Computed values

Within DFT-HSE06, tetragonal SiGe5 in I-4m2, no. 119 is found to have a calculated band gap of 1.04 eV.